Calculated properties

DFT-PBE predicts that Ti2CrN3 [P-3m1] (+3% uniaxial strain along [0001]) has a density of states within about 0.2 eV of the Fermi level of 0.478 states/eV per atom, a spin polarisation near the Fermi level of 11.24 %, a largest spin moment on one atom of 2.389 μB, an energy relative to the unstrained cell of 8.494 meV/atom and a uniaxial stress, positive in tension of 10.31 GPa.
PW91 gives alpha-gallium (-2.4% uniaxial strain along [010], other dimensions held) a density of states within about 0.2 eV of the Fermi level of 0.220 states/eV per atom.
DFT-PBE predicts that ZrNb2O6 [Immm, no. 71] (-0.75% biaxial strain in the (001) plane) has a density of states within about 0.2 eV of the Fermi level of 1.003 states/eV per atom, an energy relative to the unstrained cell of 1.423 meV/atom and a mean in-plane stress, positive in tension of -2.712 GPa.
DFT-PBEsol predicts that L12 Ni3Pt (at 4 GPa) has a density of states within about 0.2 eV of the Fermi level of 1.607 states/eV per atom, a spin polarisation near the Fermi level of -67.31 % and a largest spin moment on one atom of 0.705 μB.
revPBE predicts that IrRu [Pm-3m, no. 221] has a density of states within about 0.2 eV of the Fermi level of 1.730 states/eV per atom, a mean Fermi velocity of 3.635 10⁵ m/s, a spin polarisation near the Fermi level of 1.92 % and a largest spin moment on one atom of 0.748 μB.
rSCAN gives NaBiTe2 [P4/mmm] a density of states within about 0.2 eV of the Fermi level of 0.163 states/eV per atom.
DFT (LDA) predicts that NiCo2Si6 [P-3m1, no. 164] (at 8 GPa) has a density of states within about 0.2 eV of the Fermi level of 0.208 states/eV per atom.
LDA (VWN) predicts that ZnLi6Mg [P4/mmm, no. 123] (on the lattice of MgAg6Zn) has a density of states within about 0.2 eV of the Fermi level of 0.408 states/eV per atom.
rSCAN predicts that SbGa3PAs3 [Pm, no. 6] has a density of states within about 0.2 eV of the Fermi level of 0.132 states/eV per atom.
PBEsol+D3 gives GeSi3C6 [Cm, no. 8] (-2% biaxial strain in the (001) plane) a density of states within about 0.2 eV of the Fermi level of 0.171 states/eV per atom.
DFT-PBE gives NbTi3ZrN5 [I4mm, no. 107] (-1.5% biaxial strain in the (001) plane) a density of states within about 0.2 eV of the Fermi level of 0.370 states/eV per atom, an energy relative to the unstrained cell of 9.208 meV/atom and a mean in-plane stress, positive in tension of -9.989 GPa.
vdW-DF gives NbYSe2Te2 [P-6m2, no. 187] a density of states within about 0.2 eV of the Fermi level of 0.972 states/eV per atom.
PBE+SOC gives VNbTi2Si4 [Pmmm, no. 47] (+3% biaxial strain in the (001) plane, other dimensions held) a density of states within about 0.2 eV of the Fermi level of 0.632 states/eV per atom.
DFT-PBE predicts that MoW4Nb3 [Cmm2, no. 35] (-1% biaxial strain in the (001) plane) has a density of states within about 0.2 eV of the Fermi level of 0.625 states/eV per atom, an energy relative to the unstrained cell of 4.565 meV/atom and a mean in-plane stress, positive in tension of -4.077 GPa.
LAK gives Mo2NbTa [Pmmm, no. 47] a density of states within about 0.2 eV of the Fermi level of 0.731 states/eV per atom and a mean Fermi velocity of 6.234 10⁵ m/s.
LDA+U predicts that PbMnF6 [P4/mmm, no. 123] (on the lattice of HgPbF6) has a density of states within about 0.2 eV of the Fermi level of 0.301 states/eV per atom, a spin polarisation near the Fermi level of 34.91 % and a largest spin moment on one atom of 3.741 μB.
LDA (VWN) gives a two-dimensional (2D) nanosheet of CoFeTe2 (+1.5% biaxial strain in its plane) (remark: doubtful) a density of states within about 0.2 eV of the Fermi level of 0.577 states/eV per atom.
r2SCAN+SOC gives InCu2Ag [F-43m, no. 216] (at 4 GPa) a density of states within about 0.2 eV of the Fermi level of 0.251 states/eV per atom and a mean Fermi velocity of 13.48 10⁵ m/s.
LDA+SOC gives a two-dimensional (2D) nanosheet of titanium dichloride a density of states within about 0.2 eV of the Fermi level of 0.708 states/eV per atom.
PBE+D3(BJ) gives Pt3Se4Te2 [P3m1] a density of states within about 0.2 eV of the Fermi level of 0.316 states/eV per atom.
WC gives FeB-type zirconium monosilicide a density of states within about 0.2 eV of the Fermi level of 0.255 states/eV per atom.
DFT (LDA) predicts that LaNbS4 [Cm] (at 1.5 GPa) has a density of states within about 0.2 eV of the Fermi level of 0.568 states/eV per atom.
TPSS gives CuPb2O2Cl2 [I4/mmm, no. 139] a density of states within about 0.2 eV of the Fermi level of 0.144 states/eV per atom.
PW91 predicts that VHfN2F2 [Pm, no. 6] has a density of states within about 0.2 eV of the Fermi level of 0.385 states/eV per atom, a spin polarisation near the Fermi level of 100 % and a largest spin moment on one atom of 0.976 μB.
DFT-PBEsol predicts that hexagonal hafnium diboride has a density of states within about 0.2 eV of the Fermi level of 0.096 states/eV per atom.
vdW-DF gives CaAu5 [F-43m] a density of states within about 0.2 eV of the Fermi level of 0.311 states/eV per atom.
DFT-PBE gives PtTiTe4 [P2/m, no. 10] (at 2 GPa) a density of states within about 0.2 eV of the Fermi level of 0.584 states/eV per atom and a largest spin moment on one atom of 0.000 μB.
DFT-PBE predicts that PbZnSe2 [P4mm, no. 99] (at 2 GPa) has a density of states within about 0.2 eV of the Fermi level of 0.225 states/eV per atom and a mean Fermi velocity of 5.610 10⁵ m/s.
DFT-PBE predicts that Pt3Al3BC [Amm2] (on the lattice of Pt3In3BC) (remark: doubtful) has a density of states within about 0.2 eV of the Fermi level of 0.343 states/eV per atom.
DFT-PBE predicts that TiZr2NbSi4 [Pmmm] (-2.4% biaxial strain in the (001) plane) has a density of states within about 0.2 eV of the Fermi level of 0.457 states/eV per atom.
As measured, unstrained FeCo (Pm-3m) has an ordered moment of 2.9 μB (for Fe, ordered alloy, neutron diffraction and magnetometer). revPBE gives FeCo [R-3m, no. 166] (on the lattice of PtFe) a density of states within about 0.2 eV of the Fermi level of 1.156 states/eV per atom, a mean Fermi velocity of 2.677 10⁵ m/s, a spin polarisation near the Fermi level of -72.12 % and a largest spin moment on one atom of 2.856 μB.
DFT-PBE gives NbTa4C5 [I4/mmm, no. 139] (+1.2% shear strain between [001] and [110]) a density of states within about 0.2 eV of the Fermi level of 0.325 states/eV per atom, an energy relative to the unstrained cell of 0.926 meV/atom and a shear stress of 2.152 GPa.